[PBEsol] L12 NiFe3, neutral point defect V(Ni), 32-atom cell: mean outward shift of the defect site's first shell of neighbours = -0.082 Å, largest shift of a host atom = 0.082 Å
[PBEsol] cubic titanium orthosilicate (TiSiO4) (F-43m, No. 216), neutral point defect V(Ti), 24-atom cell: mean outward shift of the defect site's first shell of neighbours = 0.131 Å, largest shift of a host atom = 0.727 Å